crystal & system & theory & remark & result \\
\hline
gas-phase intermediate of the ligand exchange TaBr$_{5}$ + Al(N(CH$_{3}$)$_{2}$)3 → Ta(N(CH$_{3}$)$_{2}$)Br$_{4}$ + Al(N(CH$_{3}$)$_{2}$)2Br & singlet spin state, old bonds retained alongside the new & r2SCAN-D4//ωB97X-D3(BJ) & not checked against measurements & enthalpy at 298 K relative to the separated reactants -121.9 kJ/mol \\
hydroxylated wurtzite ZnO(0001) with 5.6 bridging OH/nm² & reaction O-SnBr3* + H2O → O-SnBr2(OH)* + HBr (co-reactant's ligand exchange; following O-H* + SnBr4 → O-SnBr3* + HBr; the grafted Sn is bonded to one O and one OH of the surface), surface cell area 1.08 nm² & HSE06-D3(BJ)//r2SCAN+rVV10 & not checked against measurements; the polar slab has an unscreened field; the reference surface relaxed to a lower form & adsorption energy before reaction (negative if bound) -1.31 eV \\